Simulation summary

According to PBE0-D3(BJ)/SMD//B3LYP-D4, Si–C scission (cluster: Si(OSiH3)(OH)2-CH3, model for: low-k OSG, etchant: aq. OH⁻) (associative pathway, 3 additional explicit waters, etchant concentration 1 mol/L) (remark: this method missed its lab check; B3LYP-D4 and ωB97M-V disagree, so the saddle may be misplaced) has a Gibbs energy barrier at 25 °C (largest rise from the reactants or any minimum reached first) of 135.3 kJ/mol and a log10 of the Eyring rate per bond in s⁻¹ (25 °C, 1 mol/L of etchant) of -10.9.